Calculated properties

CuHfN2 (I41/amd) / PET-MAD-S 1.6 (machine-learned potential) / atomic volume 11.2 Å^3/atom
tetragonal AuCd$_2$Pd$_5$ (No. 139) / PBEsol / atomic volume 15.8 Å^3/atom